Simulation summary

When WMoN₂ [P6₃/mmc] (+2% uniaxial deformation along [11̄00]) is calculated with PBE, the density of states N(E) averaged over approximately EF ± 0.2 eV is 0.361 states/eV per atom.